* amorphous HfO2 with 6.7×10¹⁴ OH/cm², reaction O-H* + Hf(MeCp)2Me2 → O-Hf(MeCp)Me2* + MeCpH (Hf(MeCp)2Me2 = dimethylbis(methylcyclopentadienyl)hafnium) at a full inhibitor layer of acetylacetone (enol) (bound by Hacac + OH* → C5H7O2* + H2O; 3.3 per nm²), 1.19 nm² surface unit cell, gas-phase pressure of 10 Pa: transition-state theory on r²SCAN+rVV10 (remark: not checked against measurements; from a constrained structure, not a true saddle; one patch of a glass that a learned potential made; the final products' energy is unknown; with estimated vibrations) lg(r_net / s⁻¹) per site, competing pathways excluded, T = 150 °C -51.9, lg(r_net / s⁻¹) per site, competing pathways excluded, T = 250 °C -42.5, lg(r_net / s⁻¹) per site, competing pathways excluded, T = 350 °C -36.1
* amorphous SiO2 with 4.1×10¹⁴ OH/cm², reaction O-H* + HfCl4 → O-HfCl3* + HCl at a full inhibitor layer of (tert-butyl)(dimethylamino)dimethylsilane (bound by SiMe2(tBu)(NMe2) + H* → SiC6H15* + C2H7N; 2.1 per nm²), less one molecule per cell,, 1.45 nm² surface unit cell, gas-phase pressure of 10 Pa: transition-state theory on optB88-vdW//r²SCAN+rVV10 (remark: not checked against measurements; one patch of a glass that a learned potential made; the slab has a lower form; with estimated vibrations) lg(r_net / s⁻¹) per site, competing pathways excluded, T = 150 °C 4.2, lg(r_net / s⁻¹) per site, competing pathways excluded, T = 250 °C 4.1, lg(r_net / s⁻¹) per site, competing pathways excluded, T = 350 °C 3.9
* bare TiN(100), reaction RuCpEt(CO)2 → Ru(C5H5)Et(CO)* + CO* (RuCpEt(CO)2 = dicarbonyl(cyclopentadienyl)(ethyl)ruthenium) at a full inhibitor layer of aniline (bound by aniline → C6H6N* + ½ H2; 4.5 per nm²), less one molecule per cell,, 1.78 nm² cell, gas at 10 Pa: transition-state theory on rev-vdW-DF2//r²SCAN+rVV10 (remark: not checked against measurements; from a constrained structure, not a true saddle; the product can fall back, so it assumes a further step that takes 1 s; with estimated vibrations) lg(r_net / s⁻¹) per site, competing pathways excluded, T = 150 °C -29.3, lg(r_net / s⁻¹) per site, competing pathways excluded, T = 250 °C -26.8, lg(r_net / s⁻¹) per site, competing pathways excluded, T = 350 °C -25.1
* bare W(110) surface, reaction HfCpCl3 → C5H4Cl3Hf* + H* (by C-H scission; HfCpCl3 = trichloro(cyclopentadienyl)hafnium) at a full inhibitor layer of aniline (bound by aniline → C6H6N* + ½ H2; 2.7 per nm²), 1.48 nm² surface unit cell, gas-phase pressure of 10 Pa: transition-state theory on r²SCAN+rVV10 (remark: not checked against measurements; assumes that the H is carried off; with estimated vibrations) lg(r_net / s⁻¹) per site, competing pathways excluded, T = 150 °C -9.9, lg(r_net / s⁻¹) per site, competing pathways excluded, T = 250 °C -8.4, lg(r_net / s⁻¹) per site, competing pathways excluded, T = 350 °C -7.3
* bare Cu(111) surface, reaction [C4H11O3Si]* + HfCp(NMe2)3 → NMe2* + [C4H11O3Si]Hf(C5H5)(NMe2)2* (HfCp(NMe2)3 = (cyclopentadienyl)tris(dimethylamido)hafnium) at a full inhibitor layer of butyltrihydroxysilane (bound by Si(nBu)(OH)3 → SiC4H11O3* + ½ H2; 5.4 per nm²), 1.48 nm² surface unit cell, gas-phase pressure of 10 Pa: transition-state theory on optB88-vdW//r²SCAN+rVV10 (remark: not checked against measurements; a surface atom is drawn up, over an unknown barrier; an inhibitor lifts off the surface, over an unknown barrier; from a constrained structure, not a true saddle; the final products' energy is unknown; the reference layer relaxed to a lower form; with estimated vibrations) lg(r_net / s⁻¹) per site, competing pathways excluded, T = 150 °C -39.6, lg(r_net / s⁻¹) per site, competing pathways excluded, T = 250 °C -32.5, lg(r_net / s⁻¹) per site, competing pathways excluded, T = 350 °C -27.7
* bare Ru(0001) surface, reaction Ru(tmm)(CO)3 → C7H5O3Ru* + H* (by C-H scission; Ru(tmm)(CO)3 = tricarbonyl(trimethylenemethane)ruthenium) at a full inhibitor layer of p-toluidine (bound by toluidine → C7H8N* + ½ H2; 1.9 per nm²), 1.57 nm² surface unit cell, gas-phase pressure of 10 Pa: transition-state theory on r²SCAN+rVV10 (remark: not checked against measurements; no path to this product was searched; the inhibitors move aside, over an unknown barrier; with estimated vibrations) lg(r_net / s⁻¹) per site, competing pathways excluded, T = 150 °C -9.1, lg(r_net / s⁻¹) per site, competing pathways excluded, T = 250 °C -7.6, lg(r_net / s⁻¹) per site, competing pathways excluded, T = 350 °C -6.6